DFT results

With DFT-PBEsol, we obtain for the band of the bend of OH bonded to Si (mixed with the Si-O stretch of OH bonded to Si; motion of the slab's own bonds; the 2nd highest in wavenumber of 3 such; one mode per cell) at the reacting site before the step B-O-H* + HfCl4 → B-O-HfCl3* + HCl (earlier: BCl3 binds at O-H and loses Cl as HCl, then H2O replaces the grafted group's Cl with OH, releasing HCl (twice)) on α-cristobalite SiO2(101) with a single-silanol density of 4.9 nm⁻² (1.6 nm² cell) (remark: not checked against measurements) an integrated IR absorption intensity per cell, polarised along the surface normal of 190 km/mol.